beta-Ga2O3, defect pair of a beryllium substitutional on gallium and a hafnium substitutional on gallium (Be_Ga–Hf_Ga), energetically preferred configuration in each charge state / HSE06 hybrid DFT (remark: the supercell may bias an open shell's anisotropy; not checked against measurements) / slope of the formation energy with tensile biaxial strain in the (001) plane (charge +1, Fermi level at the valence band top): 5 meV/% / slope of the formation energy with tensile strain under uniaxial stress along [100] (charge +1, Fermi level at the valence band top): 3 meV/%
alpha-Al2O3, defect pair of a magnesium substitutional on aluminum and a zinc substitutional on aluminum (Mg_Al–Zn_Al), energetically preferred configuration in each charge state / DD-r2SCAN (remark: the supercell may bias an open shell's anisotropy; not checked against measurements) / slope of the formation energy with tensile biaxial strain in the (001) plane (charge -1, Fermi level at the valence band top): -381 meV/% / slope of the formation energy with tensile strain under uniaxial stress along [100] (charge -1, Fermi level at the valence band top, minimum over orientations): -145 meV/% / slope of the formation energy with tensile strain under uniaxial stress along [100] (charge -1, Fermi level at the valence band top, maximum over orientations): -123 meV/%